* ordered Ge0.25Si0.75O2 [No. 143], -4.5% strain along [1-100], no Poisson relaxation: PET-OMat-S (machine-learned potential) energy difference ΔE with respect to the unstrained lattice 3.753 meV atom⁻¹, tension-positive uniaxial stress -2.580 GPa